Simulation summary

compound, system, functional, remark, result
H/Si(111) at 1 ML on top Si sites with 5.2 H atoms per nm² swapped for F, "one impact of a neutral 50 eV Ar atom, normal incidence, aim point 0.1 Å from the highest-lying Si, line–atom distances 0.10 Å (H, 1.5 Å above top) and 0.10 Å (Si, at top), 0 K slab, depth = distance below the highest host atom, negative when above", r2SCAN molecular dynamics, "one trajectory, not a mean", depth of the projectile (at 23.8 fs) -1.22 Å; depth of the projectile (at 31.4 fs) -0.61 Å; depth of the projectile (at 107 fs) 1.12 Å; depth of the projectile (at 224 fs) 0.54 Å; depth of the projectile (at 290 fs) -1.24 Å; depth of the projectile (at 345.5 fs) -3.08 Å
amorphous SiO2 with Si-CH3 at a density of 4.1 nm⁻², "one impact of a neutral 25 eV Xe atom, normal incidence (θ = 0°), target point 0.1 Å from the highest Si atom, passing 1.28 Å from H 1.7 Å above the top and 1.40 Å from C 0.8 Å above the top, slab held at 0 K, depth below the uppermost host atom (negative values above it)", r2SCAN molecular dynamics, "one trajectory, not a mean; a learned potential made the glass", depth of the projectile (at 1.3 fs) -4.80 Å; depth of the projectile (at 11.8 fs) -4.16 Å; depth of the projectile (at 22.3 fs) -3.53 Å; depth of the projectile (at 32.8 fs) -2.90 Å; depth of the projectile (at 44.8 fs) -2.23 Å; depth of the projectile (at 56.8 fs) -1.61 Å